First-principles data

Task: estimate the DD-PBE0 result for O_i in a melt-quenched a-InGaZnO4 model, dT/dt = -270 K/ps during the quench (site that forms a peroxide in charge state 0, with one O bonded to Zn at 1.94 and 1.98 Å and the other to Zn at 1.93 Å and In at 2.15 Å) (remark: a learned potential made the glass; not checked against measurements, and a related check on crystals missed; one site in one model).
Answer: E_CBM - E(0/2−) 1.10 eV and E(0/2−) - E_VBM 2.24 eV